Computed values

Compound; Space group; System; Method; Result
In3 S6 Sb1; P2_1/m; -; DFT-r2SCAN; shortest interatomic contact 2.478 Å
Co2 O7 P2(110) surface; C2/m; 15.0 Å film; DFT-HSE06; magnetization M 0.55 μB per atom
Cd2ZnS2Te; P3m1; (11-20) surface, 8.3 Å film; DFT-PBEsol; surface energy per unit area 0.20 J m⁻²
Co1 Cu2 Ni3(11-20) surface; P3m1; 4.9 Å film; r²SCAN+rVV10; "near-Fermi-level density of states (DOS, window half-width ≈ 0.2 eV) 0.759 states/eV per atom; spin polarization near E_F -58.39 %; maximum atom-resolved spin moment 2.112 μB"